Formula	Space group	Functional	E_inv (r2SCAN, negative for inverted bands) [eV]
antiperovskite rubidium auride oxide	Pm-3m	r²SCAN with spin-orbit coupling	0.28
Ca2I6Sn	P-3m1	r²SCAN with spin-orbit coupling	2.26
hexagonal Bi2Ge2Te5	P-3m1	r²SCAN with spin-orbit coupling	0.10